hybrid DFT (HSE06) run on RhSb3S8 (R-3m) finished: calculated band gap = 0.00 eV
DFT (r2SCAN) run on Sc4C2BiP (P-6m2, hexagonal) finished: stiffness coefficient c11 = 184 GPa, stiffness coefficient c12 = 84.4 GPa, stiffness coefficient c13 = 40.2 GPa, stiffness coefficient c33 = 201 GPa, stiffness coefficient c44 = 52.5 GPa
hybrid DFT (HSE06) run on Tl2CdVF6 (Fm-3m) finished: largest magnitude of the magnetisation integrated over one V-centred atomic sphere = 2.28 Bohr magnetons
r²SCAN+rVV10 run on (NH4)3Zr2(SO4)F9·2H2O (C2/m, monoclinic) finished: ΔEf = -1.82 eV per atom